Computed values

formula, symmetry, system, measured, theory, calculated band gap [eV]
niobium molybdenum sulfide NbMoS4, "P-6m2, #187", uniaxially strained by +0.75% along [11-20], -, PBE+D2, 0.0
beta-Ga2O3, -, "biaxial ε∥ = +3%, (001) plane", "unstrained Ga2O3 (monoclinic, C2/m): band gap 4.9 eV", PBE0@PBE, 4.2
rutile-type CuF2, "P42/mnm, #136", -, -, DFT-LDA, 0.0
ordered Cd0.125Mg0.875S0.75Te0.25, "P3m1, #156", -, -, HSE06@PBE, 1.5
Sr2YSbO6, Fm-3m, -, -, r²SCAN, 4.6
lutetium ruthenium iron silicide Lu2RuFeSi2, "P-4m2, #115", -, -, DFT-LDA, 0.0
ordered Ge0.25Si0.75O2, "Cmmm, #65", "biaxial ε∥ = +0.8%, (001) plane", -, PBE0@PBE, 6.6
Ag-In compound AgIn, "P-3m1, #164", "biaxial ε∥ = +1%, (0001) plane", -, r2SCAN+SOC, 0.0
ordered KTa0.5Nb0.5O3, "Fm-3m, #225", external pressure of 2.5 GPa, KTa0.5Nb0.5O3 (alloy) at ambient pressure: band gap 3.6 eV, GGA-PBE, 2.0
tantalum oxide Ta2O5, "Pmm2, #25", "under biaxial strain of +2% in the (001) plane, other dimensions fixed", unstrained Ta2O5 (phase not stated): band gap 4.0 eV (approximate), PBE0@PBE, 4.3
LiBH8O7, "P-1, #2", -, -, r2SCAN+D3(BJ), 4.6
palladium nickel germanide PdNiGe2, "P21/m, #11", uniaxially strained by -0.75% along [010], -, GGA-PBE, 0.0
ordered InAl0.5Ga0.5O3, "R3, #146", external pressure of 12 GPa, -, HSE06@PBE, 4.1
lanthanum scandium indium oxide La2ScInO6, "Fm-3m, #225", -, -, r²SCAN, 3.0
InN, F-43m, at 4.5 GPa, "InN (zincblende, F-43m) at ambient pressure: band gap 0.61 eV (direct)", PBE0, 1.1
titanium copper oxide TiCu3O4, "P2/m, #10", -, "TiCu3O4 (phase not stated): optical gap 2.15 eV (powder, Tauc plot with exponent 1/2, UV-Vis DRS Tauc plot)", HSE, 1.9